Computed values

rev-vdW-DF2 run on surface reaction Si₂H₆(ads) → 2 SiH₃(ads) on Ru(0001) with 1.9 preadsorbed acetylacetonate ligands per nm², 1.59 nm² cell, acac: acetylacetonate (remark: this method missed its lab check on clean surfaces' barriers; the barrier may be too high, as the path starts above the reactants' lowest state; an earlier saddle may be higher) finished: energy of the transition state relative to the gas-phase reactant = -3.70 eV